First-principles data

## Hf3Cu2Ag (Cmm2)
optB88-vdW results
remark: doubtful: it includes the strain energy of another functional's geometry
enthalpy of mixing ΔH_mix from the P4/nmm end members HfCu and HfAg: 18.04 meV atom⁻¹

## Hf2CuAg (Cmm2)
LDA results
remark: doubtful: it includes the strain energy of another functional's geometry
enthalpy of mixing ΔH_mix from the P4/nmm end members HfCu and HfAg: 18.86 meV atom⁻¹